Computed values

DFT-r2SCAN run on Ba4 Bi2 S1 (I4/mmm), at 4.5 GPa finished: volume = 39.9 Å³ per atom
DFT-PBEsol run on Ca2Pt2Zn (Immm) finished: elastic Debye temperature = 254.0 K
PET-OMat-S (machine-learned potential) run on Cu4 Ge1 Ni2 O10 Si1 (Cm) finished: volume = 11.9 Å³ per atom
DFT-HSE06 run on GdNbO4 (I41/a), +1.2% biaxial strain in the (001) plane finished: net magnetic moment = 1.17 μB per atom
DFT-r2SCAN run on Ag1 Mo1 Ru5 W1 (Amm2) finished: formation energy = 0.15 eV per atom
MACE-MPA-0 (machine-learned potential) run on Au1 Bi1 Cs2 (Cmcm), +3% biaxial strain in the (100) plane, other dimensions held finished: energy relative to the unstrained cell = 7.009 meV/atom, mean in-plane stress, positive in tension = 0.726 GPa
DFT-PBEsol run on Pt3 Sn1 Y3 (Cmcm) finished: volume = 21.8 Å³ per atom
OFR2 run on Ni3Pd (I4/mmm), no spin (remark: doubtful: it includes the strain energy of another functional's geometry) finished: energy relative to the ferromagnetic start = 81.16 meV per Ni atom
DFT-r2SCAN run on Hg3 Mn1 Se4 (P-43m), spins alternating (001) planes finished: volume = 28.4 Å³ per atom
DFT-HSE06 run on Ag9 Cr2 Ti1 (P4/mmm), on the lattice of TiCr2Pt9 finished: density of states within about 0.4 eV of the Fermi level = 0.306 states/eV per atom, spin polarisation near the Fermi level = -9.36 %, largest spin moment on one atom = 4.149 μB
HSE06+D3(BJ) run on Hf2 Se10 Sn3 (P-3m1), on the lattice of Hf2Sn3S10 finished: calculated smallest direct gap = 1.299 eV
DFT-PBEsol run on Si2 Ta1 (Pnma) finished: formation energy = -0.46 eV per atom [experiment: Si2 Ta1 (P6222): formation enthalpy = -119.3 kJ/mol (298 K)]
DFT-HSE06 run on Ag2 Mn2 Ni1 O6 (R3), at 2 GPa finished: lattice constant a = 4.990 Å, lattice constant c = 17.36 Å, density = 6.391 g/cm³, mean distance to the nearest neighbour = 2.019 Å, shortest distance from O to its first shell of neighbours = 1.891 Å, longest distance from O to its first shell of neighbours = 2.048 Å
TM run on AuCu3-type UAl3, +0.75% uniaxial strain along [001] (remark: not the ground state; doubtful) finished: mean Fermi velocity = 2.507 10⁵ m/s
r2SCAN+rVV10 run on Cu1 Sb2 Se6 (C2/m) finished: volume = 25.4 Å³ per atom
DFT-HSE06 run on In4SnS4 (Pa-3) finished: calculated band gap = 2.08 eV